Calculated properties

| Compound | Space group | Case | Theory | Nearest-neighbour Cr–P distance, charge state -2 [angstrom] | Displacement of Cr from the lattice site in charge state -2 [angstrom] |
|---|---|---|---|---|---|
| Ga₃AlP₄ | P4̄3m, cubic | substitutional Cr impurity at the Al site, alloy with an ordered atomic arrangement | HSE06 | 2.40 | 0.00 |